| crystal | space group | functional | remark | conduction-band effective mass [mₑ] |
|---|---|---|---|---|
| LiAl2NbO6 | #146 | PBEsol | doubtful | 2.41 |
| KAlS2 | #5 | WC | - | 0.37 |
| BaSrGe | #216 | r2SCAN | - | 1.10 |
| LiTiPdIn | F-43m | r2SCAN | - | 1.67 |
| KLiCdTe2 | #119 | TASK | - | 0.26 |
| Au2B2STe2Se | #5 | r2SCAN | - | 0.24 |
| Cs2ZrBrCl5 | Cm | WC | doubtful | 2.41 |
| NaPSe3 | #12 | r2SCAN | doubtful | 1.23 |
| Be2SnZn2Se5 | #44 | r2SCAN | - | 0.52 |
| Cu2CdSiTe3Se | Cm | BLYP+U | doubtful: the gap is so narrow that the bands may be inverted | 0.05 |
| Cs2Pb2Cl5Br | #38 | PBEsol | - | 0.30 |
| Sr2TeI2 | #164 | LDA | - | 0.45 |